[DFT-HSE06] rock-salt InAs [Fm-3m], Ir substituting for In, 1 in 16 (remark: doubtful: it includes the strain energy of another functional's geometry): substitution energy = -0.56 eV
[DFT-HSE06] cubic GaIn8Pt3 [#221], point defect Al_Pt, 1/6 substitution: substitution energy = 2.27 eV